r²SCAN+rVV10 predicts that HF-treated amorphous HfO2 with 0.8 HF/nm² adsorbed on a surface that started with 6.7 OH/nm² (surface unit cell of 1.20 nm²) (remark: a rebuilt layer, which a real surface needn't reach; from a provisional projection; one patch of a glass that a learned potential made) has a baseline mean ICOHP per surviving Hf–O back bond, prior to modification, surface Hf that goes on to bond 1 added F of -4.38 eV and a mean ICOHP per intact Hf–O back bond in the modified surface, surface Hf carrying 1 added F of -4.27 eV.